First-principles data

We ran HSE06-D3(BJ)//r2SCAN+rVV10 on the reaction Al(TMEDA)* + 3 F* → Al vacancy + AlF3(TMEDA)(g) (TMEDA = tetramethylethylenediamine) at a top Al atom (originally bonded to 5 F) on (11-20) surface of α-AlF3 (surface unit cell of 1.39 nm²) (remark: not checked against measurements) and found that its ΔE_des of the etch product is 4.68 eV.